## AlGa2As3(1 0 0) surface in Imm2, no. 44, 10.2 Å thick film
DFT-PBE results
mean nearest-neighbour (NN) spacing: 2.475 Å
distance between the top and bottom atomic planes of the slab: 8.623 Å
minimum interatomic distance: 2.444 Å

## TiN(0 0 1) surface, 12.7 Å thick film
DFT-PBE results
mean nearest-neighbour (NN) spacing: 2.077 Å
distance between the top and bottom atomic planes of the slab: 10.74 Å
minimum interatomic distance: 1.987 Å

## Zr2TeSe3, sheet
DFT-PBEsol results
mean nearest-neighbour (NN) spacing: 2.701 Å
thickness d from the bottommost to the topmost atom: 3.446 Å
cell length a: 3.767 Å
b-axis lattice constant: 6.545 Å
average bond length from Se to its 3 closest atoms: 2.670 Å
average bond length from Te to its 3 closest atoms: 2.903 Å

## Nb2NiS5 in Cmcm, no. 63, sheet, 2L
PBE+D3(BJ) results
mean nearest-neighbour (NN) spacing: 2.335 Å
thickness d from the bottommost to the topmost atom: 10.03 Å
mean interlayer d-spacing: 5.983 Å

## MoSTe in Cm, no. 8, sheet, 2L
PBE+D3(BJ) results
mean nearest-neighbour (NN) spacing: 2.501 Å
thickness d from the bottommost to the topmost atom: 10.40 Å
mean interlayer d-spacing: 6.685 Å

## In2O3(1 1 0) surface in C2/m, no. 12, 6.4 Å thick film
DFT-PBEsol results
mean nearest-neighbour (NN) spacing: 2.058 Å
distance between the top and bottom atomic planes of the slab: 4.690 Å
minimum interatomic distance: 2.045 Å

## MoHfN2(11-20) surface in P-6m2, no. 187, 7.3 Å thick film
DFT-PBEsol results
mean nearest-neighbour (NN) spacing: 2.098 Å
distance between the top and bottom atomic planes of the slab: 6.019 Å
minimum interatomic distance: 1.995 Å

## PdHf2(1 0 0) surface in I4/mmm, no. 139, 8.2 Å thick film
DFT-PBEsol results
mean nearest-neighbour (NN) spacing: 2.777 Å
distance between the top and bottom atomic planes of the slab: 6.305 Å
minimum interatomic distance: 2.738 Å

## InScO3(11-20) surface in R3c, no. 161, 8.1 Å thick film
DFT-PBEsol results
mean nearest-neighbour (NN) spacing: 2.039 Å
distance between the top and bottom atomic planes of the slab: 7.301 Å
minimum interatomic distance: 1.907 Å

## Tl2As2TiS6(10-10) surface in P-3, no. 147, 11.4 Å thick film
DFT-PBE results
mean nearest-neighbour (NN) spacing: 2.417 Å
distance between the top and bottom atomic planes of the slab: 9.781 Å
minimum interatomic distance: 2.185 Å

## ZrHfSe2Te2 in P2/m, no. 10, sheet, 4L
PBE+D3(BJ) results
mean nearest-neighbour (NN) spacing: 2.741 Å
thickness d from the bottommost to the topmost atom: 23.02 Å
mean interlayer d-spacing: 6.426 Å

## MgCd2C3N6 in C2/m, (010) surface, 10.3 Å film
DFT (r2SCAN) results
mean nearest-neighbour (NN) spacing: 1.480 Å
distance between the top and bottom atomic planes of the slab: 8.499 Å
minimum interatomic distance: 1.226 Å

## Ta2MoCN2 in Amm2, (010) surface, 9.1 Å film
DFT (r2SCAN) results
mean nearest-neighbour (NN) spacing: 2.031 Å
distance between the top and bottom atomic planes of the slab: 8.090 Å
minimum interatomic distance: 1.992 Å

## rock-salt BaO(0 0 1) surface, 11.0 Å thick film
DFT (r2SCAN) results
mean nearest-neighbour (NN) spacing: 2.577 Å
distance between the top and bottom atomic planes of the slab: 8.263 Å
minimum interatomic distance: 2.560 Å

## NbTaAsP(1 0 0) surface in Imm2, no. 44, 6.7 Å thick film
DFT-PBE results
mean nearest-neighbour (NN) spacing: 2.494 Å
distance between the top and bottom atomic planes of the slab: 5.392 Å
minimum interatomic distance: 2.384 Å

## GaVSb(0001) surface in P3112, no. 151, 6.9 Å thick film
DFT-PBEsol results
remark: doubtful
mean nearest-neighbour (NN) spacing: 2.670 Å
distance between the top and bottom atomic planes of the slab: 5.252 Å
minimum interatomic distance: 2.559 Å

## ordered PbSe0.8Te0.2(1 0 0) surface in C2/m, no. 12, 18.9 Å thick film
DFT-PBEsol results
mean nearest-neighbour (NN) spacing: 2.940 Å
distance between the top and bottom atomic planes of the slab: 17.47 Å
minimum interatomic distance: 2.795 Å

## ZrCo2Si2(1 0 0) surface in I4/mmm, no. 139, 3.7 Å thick film
DFT-PBEsol results
mean nearest-neighbour (NN) spacing: 2.309 Å
distance between the top and bottom atomic planes of the slab: 2.460 Å
minimum interatomic distance: 2.214 Å

## WMo6 in C2/m, (110) surface, 8.7 Å film
DFT-PBE results
mean nearest-neighbour (NN) spacing: 2.608 Å
distance between the top and bottom atomic planes of the slab: 7.645 Å
minimum interatomic distance: 2.517 Å

## Zn2CaSb2(10-11) surface in P-3m1, no. 164, 6.9 Å thick film
DFT-PBE results
mean nearest-neighbour (NN) spacing: 2.752 Å
distance between the top and bottom atomic planes of the slab: 4.223 Å
minimum interatomic distance: 2.608 Å

## VGaC2(11-20) surface in P63mc, no. 186, 8.2 Å thick film
DFT-PBEsol results
mean nearest-neighbour (NN) spacing: 1.880 Å
distance between the top and bottom atomic planes of the slab: 6.571 Å
minimum interatomic distance: 1.767 Å

## ordered Mg0.5Zn0.5Te(11-20) surface in P3m1, no. 156, 4.4 Å thick film
DFT-PBEsol results
mean nearest-neighbour (NN) spacing: 2.606 Å
distance between the top and bottom atomic planes of the slab: 2.873 Å
minimum interatomic distance: 2.562 Å

## MnP-type NiSi in Pnma, (100) surface, 5.2 Å film
DFT-PBE results
mean nearest-neighbour (NN) spacing: 2.288 Å
distance between the top and bottom atomic planes of the slab: 4.243 Å
minimum interatomic distance: 2.275 Å

## graphite (C) in P63/mmc, no. 194, sheet, 2L
r²SCAN+rVV10 results
mean nearest-neighbour (NN) spacing: 1.418 Å
thickness d from the bottommost to the topmost atom: 3.389 Å
mean interlayer d-spacing: 3.389 Å

## HgMg3STe3(11-20) surface in P3m1, no. 156, 11.1 Å thick film
DFT-PBEsol results
mean nearest-neighbour (NN) spacing: 2.625 Å
distance between the top and bottom atomic planes of the slab: 9.752 Å
minimum interatomic distance: 2.346 Å

## Al2GaAsSb2(11-20) surface in P3m1, no. 156, 4.3 Å thick film
DFT-PBE results
mean nearest-neighbour (NN) spacing: 2.536 Å
distance between the top and bottom atomic planes of the slab: 2.917 Å
minimum interatomic distance: 2.421 Å

## bcc Fe in Im-3m, (110) surface, 5.9 Å film
DFT-PBEsol results
mean nearest-neighbour (NN) spacing: 2.412 Å
distance between the top and bottom atomic planes of the slab: 3.976 Å
minimum interatomic distance: 2.412 Å

## HgCdSTe(11-20) surface in R3m, no. 160, 4.4 Å thick film
DFT-PBEsol results
mean nearest-neighbour (NN) spacing: 2.538 Å
distance between the top and bottom atomic planes of the slab: 3.037 Å
minimum interatomic distance: 2.462 Å

## FeSn2 in I4/mcm, (101) surface, 10.2 Å film
DFT-PBEsol results
remark: not the ground state
mean nearest-neighbour (NN) spacing: 2.591 Å
distance between the top and bottom atomic planes of the slab: 8.877 Å
minimum interatomic distance: 2.462 Å

## hexagonal ZnS(10-10) surface, 9.8 Å thick film
DFT-PBEsol results
mean nearest-neighbour (NN) spacing: 2.265 Å
distance between the top and bottom atomic planes of the slab: 7.998 Å
minimum interatomic distance: 2.199 Å

## orthorhombic SnSe in Pnma, no. 62, sheet, 3L
r²SCAN+rVV10 results
mean nearest-neighbour (NN) spacing: 2.735 Å
thickness d from the bottommost to the topmost atom: 14.52 Å
mean interlayer d-spacing: 5.776 Å

## Sb2Te3 in R-3m, no. 166, sheet, layer count 1
PBE+D3(BJ) results
mean nearest-neighbour (NN) spacing: 3.023 Å
thickness d from the bottommost to the topmost atom: 7.405 Å
cell length a: 4.237 Å